Compound	Space group	Case	Method	Remark	Result	lab value
reaction SiBrCl* → SiCl* + Br* on Si-terminated ZrSi2(021) (axes c < a < b)	-	-	harmonic transition-state theory on r2SCAN+rVV10//rev-vdW-DF2	the same calculation in rev-vdW-DF2 missed its lab check on barriers	base-10 logarithm of the forward reaction rate constant in s⁻¹ at 200 °C 8.7; base-10 logarithm of the forward reaction rate constant in s⁻¹ at 300 °C 9.4; base-10 logarithm of the forward reaction rate constant in s⁻¹ at 400 °C 9.9; log10 of the reverse rate constant in s⁻¹ at 300 °C, per site at unit coverages 0.8	-
m-zirconia	-	niobium-on-zirconium substitution complexed with a hydrogen interstitial defect, charge +1, spin 1/2, about C1 symmetry, nucleus: O with 1 Nb at 2.15 Å and 3 Zr at 2.17 to 2.28 Å, 2.15 Å from the atom with the most spin	r2SCAN on HSE06 geometries	-	CQ(¹⁷O) 1.07 MHz; spin density integrated over the atom's Voronoi cell 0.021 electrons	-
wurtzite GaN	P63mc	Ge on Ga's site next to Li on Ga's site, charge 0, spin 1/2, about Cs symmetry, nucleus: Ga with 4 N at 1.93 to 1.96 Å, 1.94 Å from the atom with the most spin, mean of 2 alike	HSE06 hybrid DFT	the isotropic part lacks core polarization	⁶⁹Ga A-tensor eigenvalue of least magnitude -93.2 MHz; ⁶⁹Ga A-tensor eigenvalue of intermediate magnitude -94.1 MHz; principal value of A(⁶⁹Ga) with the greatest magnitude -94.7 MHz	-
gaseous SiHI2NHC(CH3)3	-	-	ωB97X-D3(BJ)	-	net dipole moment 2.85 D	-
MgZn3Se4	P-43m	B on Se's site, an ordered alloy	DD-RSH-CAM	-	trap level Et − Ev (3+/2+) 1.26 eV; trap depth Ec − Et (3+/2+) 2.11 eV; trap level Et − Ev (2+/0) 1.32 eV; trap depth Ec − Et (2+/0) 2.05 eV; trap level Et − Ev (0/-) 1.84 eV; trap depth Ec − Et (0/-) 1.53 eV	-
reaction HCOOH* → COOH* + H* on Ir(111) precovered with 1.9 hfac per nm²	-	1.61 nm² cell, hfac: hexafluoroacetylacetonate	r2SCAN+rVV10//rev-vdW-DF2	the same calculation in rev-vdW-DF2 missed its lab check on clean surfaces' barriers	reaction barrier measured from the adsorbed reactant 0.65 eV; reverse reaction barrier with respect to separately adsorbed products 1.42 eV	-
hydroxyl-terminated α-Al2O3(0001) (15.3 μ-OH/nm²)	-	band of the bend of OH bonded to two Al (the highest in wavenumber of 4 such; one mode per cell) at the reacting site after the step O-SiMe3* + ZnEt2 → O-ZnEt* + SiMe3Et (earlier: SiMe3(NMe2) binds at O-H and loses NMe2 as HNMe2), 1.4 nm² cell	r2SCAN+rVV10	such values missed their lab check in r2SCAN+rVV10; the product may have lower forms	ω_harm 986 cm^-1; harmonic frequency of the deuterated isotopologue (D replacing H) 741 cm^-1	-
non-crystalline In-Zn oxide of metal composition In:Zn = 2:1	-	O atom (bonded to 3 In at 2.07 to 2.21 Å), defect-free, quenched sample 6	LAK on r2SCAN geometries	such values missed their lab check; a learned potential made the glass	NQCC C_Q for ¹⁷O 4.63 MHz	-
Sb adatom on bare InP(110)	-	-	transition-state theory on rev-vdW-DF2 with r2SCAN+rVV10's prefactor	the same calculation in r2SCAN+rVV10 missed its lab check on barriers	adatom hop rate per path along the second-easiest diffusion direction at 25 °C 1.2e-05 s⁻¹; adatom hop rate per path along the second-easiest diffusion direction at 100 °C 0.039 s⁻¹; adatom hop rate per path along the second-easiest diffusion direction at 250 °C 380 s⁻¹; adatom hop rate per path along the second-easiest diffusion direction at 400 °C 62000 s⁻¹	-
Co	P63/mmc	(30-34) surface, unreconstructed, terrace ending in a close pair of planes, vicinal to (10-11), second lowest-energy edge termination in PBEsol, whose least coordinated atom is Co with 7 neighbours	LDA on rescaled PBEsol geometries	not checked against measurements	surface energy per unit area 3.22 J/m2	Co (Fm-3m): mean surface energy = 2.282 J/m² (high temperature, near melting point)
decomposition of SiH3Cl* to SiH2Cl* + H* over Ni/Si-terminated NiSi(111) in the presence of preadsorbed atomic chlorine (6.9 atoms/nm²)	-	1.16 nm² cell	harmonic transition-state theory on rev-vdW-DF2	this method missed its lab check on clean surfaces' barriers; the layer rearranges into a higher form than its reference, and a lower one may exist	log10 of the reverse rate constant in s⁻¹ at 300 °C, per site at unit coverages 8.1	-
rutile tin dioxide	-	cadmium-on-tin substitution, net spin 2 μB at charge 0 and 1 μB at charge -1	DD-r2SCAN	from an extrapolated curve; such barriers missed their lab check, and real ones can be far lower	classical electron-capture energy barrier from the crossing of the configuration-coordinate curves, initial charge 0 1.67 eV	-
c-indium oxide	-	titanium-on-indium substitution complexed with a vacancy on the indium sublattice, charge -2, on the In site with 6 O at 2.18 Å and the In site with 6 O at 2.13 to 2.23 Å, atom: O with 1 Ti at 1.93 Å and 2 In at 2.09 to 2.12 Å, 1.9 Å from the defect	HSE06 ΔSCF on r2SCAN geometries	such values missed their lab check	O 1s core-level shift relative to the perfect crystal -1.07 eV	-
homogeneous gas-phase protolytic reaction between ScClF2 and HF producing ScF3 and HCl	-	-	CCSD(T)//ωB97X-D3(BJ)	the same calculation in ωB97M-V missed its lab check on transition metals' reaction enthalpies	molar reaction enthalpy ΔrH at T = 298 K -11.3 kJ mol⁻¹	-
amorphous SiOCN containing 11 atomic percent hydrogen (modeled as Si40O40N18C10H14)	-	one triplet O2 molecule, at one cell's bottleneck, in a ring of 12 Si, 5 C, 4 N and 3 O atoms, centred 1.34 Å from the nearest atom of the undisturbed glass, closest contact O to H 2.14 Å	r2SCAN+rVV10	the glass is a bond-switching model; the search can miss sites where the gas takes an electron or reacts; the barrier is only a lower bound for its path	distance covered in the barrier-crossing hop 2.6 angstrom; maximum host-atom displacement between the endpoints of the migration step 1.1 angstrom; ΔE‡ for that one hop from the shallower to the deeper site (coarser settings) 0.00 eV; barrier height of that single hop above the lower of its two minima, at coarser numerical settings 0.60 eV	-
gas-phase ligand exchange TaH3Cp2 + Al(CH3)3 → TaH2(CH3)Cp2 + AlH(CH3)2	-	-	ωB97X-D3(BJ)	-	R_Ta–H (reacting bond in reactant 1) 1.77 angstrom; Mayer's bond order for the reacting tantalum-hydrogen bond in the first-listed reactant 0.92; q_Hirshfeld(Ta) in the first reactant 0.25 e; internuclear distance of the reacting Al–C bond in the second reactant 1.96 angstrom; Al-C Mayer BO (reacting bond, reactant 2) 1.05; aluminum partial charge in reactant 2 (Hirshfeld scheme) 0.59 e	-
the reaction Hf(NH2)F3* → HfF3* + NH2* on Hf/N-terminated HfN(100)	-	-	rev-vdW-DF2	-	dTS(Hf-N), breaking bond 3.46 angstrom; ν_imag of the transition state (magnitude, slab frozen) 167 cm^-1; net QTAIM charge on the adsorbate in the transition state -1.09 e; zero-point energy correction to the forward activation energy -0.02 eV	-
amorphous 2:1:3 indium-gallium-zinc oxide	-	O atom (neighbours Ga at 1.85 Å (which has 4 O), Zn at 2.06 Å (4 O), Zn at 2.13 Å (4 O), In at 2.17 Å (6 O); 2.68 Å from the defect) at an O vacancy with one H 2.2 Å away (charge -1; as H on metal; the missing O was bonded to 1 Ga and 2 Zn; the metals nearest to the vacant site are In at 1.6 Å, In at 1.8 Å, Ga at 2.5 Å, Zn at 2.6 Å and Zn at 3.2 Å)	HSE06 ΔSCF on r2SCAN geometries	not checked against measurements; a learned potential made the glass; the structure isn't a minimum in HSE06; metals trap two of the electrons, and in HSE06 such forms are almost never as stable as charge +1; includes a lasting rearrangement of the glass; without the cell's charged background, about 0.2 eV higher per unit of positive charge	XPS chemical shift ΔEb of the O 1s level relative to its mean in the defect-free film 0.38 eV	-
cubic germanium	Fd-3m	Ti interstitial at the 30° Shockley partial dislocation, Burgers vector 1/6⟨112⟩, line along ⟨110⟩, glide plane (111), core structure: glide set, with its core atoms paired along the line, one defect per 16.1 Å of line	r2SCAN meta-GGA	this method missed its lab check in Si	binding energy to the dislocation (positive = attractive) for a mid-gap Fermi level, charge state 0 at the core and +1 in the bulk 0.25 eV; Eb to the dislocation (q = +1, Eb > 0 attractive) 0.33 eV	-
amorphous 5:1:3 indium-gallium-zinc oxide	-	O atom (bonded to 4 In; 3.68 Å from the defect) at interstitial H (charge +1; as a hydroxyl; nearest metals In at 2.5 Å, Ga at 2.5 Å, Zn at 2.9 Å, In at 2.9 Å and In at 3.1 Å)	LAK on r2SCAN geometries	such values missed their lab check; a learned potential made the glass; includes a lasting rearrangement of the glass	NQCC C_Q for ¹⁷O 3.36 MHz	-
wurtzite zinc oxide	-	nitrogen-on-oxygen substitution complexed with a sodium-on-zinc substitution, charge -1, spin 1/2, about C3v symmetry	PBEsol on HSE06 geometries	-	spin population summed over all N atoms 0.76 electrons; spin population summed over all Na atoms 0.03 electrons; spin population summed over all O atoms 0.14 electrons; spin population summed over all Zn atoms 0.08 electrons	-
TiO2(001) (anatase, hydroxylated, terminal OH at 4.7 nm⁻²)	-	O atom (bonded to Mo, and to Ti of the surface) of intact adsorbed MoO2Cl2, coverage 0.78 per nm²	PBEsol ΔSCF on r2SCAN+rVV10 geometries	not checked against measurements; the real surface's full reconstruction is left out	O 1s core-electron binding energy shift (ΔCEBE) relative to O bound to Mo in an isolated MoO2Cl2 molecule -1.60 eV	-
cubic ScAl	Pm-3m	silicon-on-aluminum substitution	r2SCAN meta-GGA	not checked against measurements	dissolution energy of Si with elemental bulk Si and Al as reference states 0.11 eV	-
O-vacancy defect in a-In-Ga-Zn-O of metal composition In:Ga:Zn = 4:1:1 (atomic)	-	-	HISS	a learned potential made the glass; not checked against measurements	σ(Em) for long-range migration from the deepest site, over samples, q = +2 0.21 eV	-